First-principles data

trigonal Hf2TiC3 (P-3m1), neutral missing carbon atom (v_C), C-rich conditions by r²SCAN → formation enthalpy 0.94 eV
InWO4 (P2/c), neutral O vacancy, O-rich by r²SCAN → formation enthalpy 4.22 eV
defect chalcopyrite HgGa2Te4 (I-4), neutral missing gallium atom (v_Ga), Ga-rich conditions by r2SCAN+rVV10 → formation enthalpy 2.42 eV
CdHf(BO3)2 (R-3), neutral O vacancy, O-rich by r²SCAN → formation enthalpy 6.35 eV
AlMoO4 (Cmmm), neutral Mo vacancy, Mo-rich by r2SCAN+U → formation enthalpy 7.54 eV
monoclinic Pb4Bi2Se7 (C2/m), neutral missing bismuth atom (v_Bi), Bi-rich conditions by r2SCAN+rVV10 → formation enthalpy 1.88 eV
trigonal CsScW2O8 (P-3m1), neutral missing tungsten atom (v_W), W-rich conditions by r²SCAN → formation enthalpy 12.75 eV
monoclinic Ca2NdNbO6 (Pc), neutral missing oxygen atom (v_O), O-rich conditions by HSE06 → formation enthalpy 6.27 eV
cubic Mg2Pt (Fd-3m), neutral missing platinum atom (v_Pt), Pt-rich conditions by r²SCAN → formation enthalpy 2.50 eV
orthorhombic Ag2GeTeS2 (Cmc2_1), neutral missing silver atom (v_Ag), Ag-rich conditions by r2SCAN+rVV10 → formation enthalpy 0.64 eV
monoclinic Ca2Pt2Si (C2/c), neutral missing calcium atom (v_Ca), Ca-rich conditions by r²SCAN → formation enthalpy 2.25 eV
orthorhombic NdTa2N4 (Pnma), neutral missing nitrogen atom (v_N), N-rich conditions by r²SCAN → formation enthalpy 3.27 eV